Computed values

Within rVV10, Sr3Au2Sn2Pb2 [No. 8] (remark: doubtful: it includes the strain energy of another functional's geometry) is found to have an alloy formation enthalpy from the C2/m parent compounds Sr3Au2Sn4 and Sr3Au2Pb4 of 1.304 meV per atom.